Calculated properties

| Compound | Symmetry | Method | Result |
|---|---|---|---|
| orthorhombic CdZnS2 | Pna2_1, orthorhombic | r2SCAN meta-GGA | Frohlich constant for electrons 0.570; conduction-band polaron binding energy 22 meV; polaron mass for electrons 0.20 m_e; hole polaron coupling constant (Froehlich alpha) 1.28; E_bind of the hole polaron 50 meV; hole polaron effective mass 1.3 m_e |
| monoclinic calcium metaniobate | C2/m, monoclinic | r2SCAN meta-GGA | Frohlich constant for electrons 3.22; conduction-band polaron binding energy 247 meV; polaron mass for electrons 3.3 m_e; hole polaron coupling constant (Froehlich alpha) 3.58; E_bind of the hole polaron 289 meV; mean energy of the longitudinal polar phonons 75 meV |
| tetragonal gallium vanadate | I-4, tetragonal | r2SCAN meta-GGA | Frohlich constant for electrons 3.86; conduction-band polaron binding energy 283 meV; polaron mass for electrons 5.2 m_e; hole polaron coupling constant (Froehlich alpha) 7.60; mean energy of the longitudinal polar phonons 69 meV |
| orthorhombic In4AsP3 | Amm2, orthorhombic | r2SCAN+rVV10 and r2SCAN | Frohlich constant for electrons 0.098; conduction-band polaron binding energy 3.8 meV; polaron mass for electrons 0.061 m_e; hole polaron coupling constant (Froehlich alpha) 0.266; E_bind of the hole polaron 10 meV; mean energy of the longitudinal polar phonons 39 meV |
| orthorhombic iridium(IV) sulfide | Pnma, orthorhombic | r2SCAN meta-GGA | Frohlich constant for electrons 0.125; conduction-band polaron binding energy 4.6 meV; polaron mass for electrons 1.2 m_e; hole polaron coupling constant (Froehlich alpha) 0.125; E_bind of the hole polaron 4.6 meV; hole polaron effective mass 1.1 m_e |
| tetragonal aluminum thiophosphate | P-42c, tetragonal | r2SCAN+rVV10 and r2SCAN | Frohlich constant for electrons 1.10; conduction-band polaron binding energy 59 meV; polaron mass for electrons 1.5 m_e; hole polaron coupling constant (Froehlich alpha) 1.11; E_bind of the hole polaron 59 meV; hole polaron effective mass 1.6 m_e |
| rhombohedral barium cyanamide | R-3m, rhombohedral | r2SCAN meta-GGA | Frohlich constant for electrons 3.11; conduction-band polaron binding energy 132 meV; polaron mass for electrons 1.1 m_e; mean energy of the longitudinal polar phonons 40 meV |
| Zn2SiO4-III | Pnma | r2SCAN meta-GGA | Frohlich constant for electrons 1.65; conduction-band polaron binding energy 110 meV; polaron mass for electrons 0.51 m_e; hole polaron coupling constant (Froehlich alpha) 3.78; E_bind of the hole polaron 262 meV; hole polaron effective mass 5.1 m_e |